First-principles data

We ran DFT (LDA) on Ruddlesden-Popper-type Sr4Ti3O10 ((001) film clamped to the lattice of SrRuO3, space group Cmce, the ideal Ruddlesden-Popper cell's axes a ≤ b, single domain at 0 K and fixed strain) (remark: the same calculation in r2SCAN+rVV10 missed its lab check; functionals disagree on whether it's polar; its symmetry isn't settled) and found that its smallest principal component of the static permittivity tensor is 34.2, its principal static dielectric constant ε2 (ε1 ≤ ε2 ≤ ε3) is 330 and its largest eigenvalue of the static dielectric tensor is 361. When an O atom (bonded to 2 In and 1 Ga at 1.88 to 2.13 Å) in amorphous oxide of In and Ga in the atomic ratio 1:2 (defect-free, melt-quenched sample 2) is calculated with r2SCAN with semicore states (remark: such values missed their lab check; a learned potential made the glass), the ¹⁷O quadrupole coupling constant (C_Q) is 4.89 MHz. When substitutional Zr at the Al site of the Σ5 (210)[001] symmetric tilt grain boundary in CsCl-type NiAl (solute at the Al site with the most free volume, 1 atom per 0.73 nm²) is calculated with DFT-r2SCAN (remark: not checked against measurements), the segregation energy from substitutional solution in the NiAl bulk (negative when the solute is bound) is -1.08 eV. We ran DFT-PBEsol on defect-pyrochlore AgTaO3 (stress-free) (remark: not checked against measurements; the defect-pyrochlore cell's phonons weren't tested) and found that its energy difference ΔE relative to the perovskite structure is 281.8 meV per formula unit.